Simulation summary

We ran vdW-DF3-opt2 on tetragonal TiS<sub>2</sub> (P4<sub>2</sub>/mnm) and found that its density of states within about 0.2 eV of the Fermi level is 0.133 states/eV per atom.
We ran r2SCAN+rVV10 on tetragonal MoNi<sub>2</sub>Al (P4/mmm) and found that its density of states within about 0.2 eV of the Fermi level is 0.834 states/eV per atom and its mean Fermi velocity is 3.551 10⁵ m/s.
We ran DFT (LDA) on hexagonal CaZnGe (P6<sub>3</sub>/mmc) and found that its density of states within about 0.2 eV of the Fermi level is 0.200 states/eV per atom.
When Ti2WAl3 (R-3m) is calculated with hybrid DFT (HSE06), the density of states within about 0.2 eV of the Fermi level is 0.475 states/eV per atom.
We ran r2SCAN+rVV10 on hexagonal PtCuAl<sub>2</sub> (P-6m2) and found that its density of states within about 0.2 eV of the Fermi level is 0.312 states/eV per atom, its Drude plasma energy (mean over directions) is 6.339 eV, its Drude plasma energy (in the basal plane) is 5.490 eV, its Drude plasma energy (along c) is 7.763 eV, its resistivity times mean free path, ρλ (mean over directions) is 11.48 10⁻¹⁶ Ω m² and its resistivity times mean free path, ρλ (in the basal plane) is 12.41 10⁻¹⁶ Ω m².
When rock-salt TaC (Fm-3m) is calculated with hybrid DFT (HSE06), the density of states within about 0.2 eV of the Fermi level is 0.251 states/eV per atom and the mean Fermi velocity is 11.98 10⁵ m/s.
We ran r2SCAN+SOC on orthorhombic BaCaGeBi (Pmmm) (using the BaCaSnBi cell parameters) and found that its density of states within about 0.2 eV of the Fermi level is 0.516 states/eV per atom and its mean Fermi velocity is 6.933 10⁵ m/s.
When hexagonal V<sub>2</sub>InN (P6<sub>3</sub>/mmc) (using the Ti<sub>2</sub>InN cell parameters) is calculated with hybrid DFT (HSE06), the density of states within about 0.2 eV of the Fermi level is 0.628 states/eV per atom.
We ran r2SCAN+D3(BJ) on hexagonal Ca<sub>3</sub>Mg (P-6m2) and found that its density of states within about 0.2 eV of the Fermi level is 1.143 states/eV per atom.
We ran WC on rhombohedral Hf<sub>2</sub>GaGe<sub>3</sub> (R-3m) and found that its density of states within about 0.2 eV of the Fermi level is 0.627 states/eV per atom.
We ran hybrid DFT (HSE06) on BaZnAgGe2 (I-4m2) and found that its density of states within about 0.2 eV of the Fermi level is 0.233 states/eV per atom.
When rhombohedral ordered In<sub>1.5</sub>Ga<sub>0.5</sub>Te<sub>3</sub> (R3) is calculated with hybrid DFT (HSE06), the density of states within about 0.2 eV of the Fermi level is 0.104 states/eV per atom.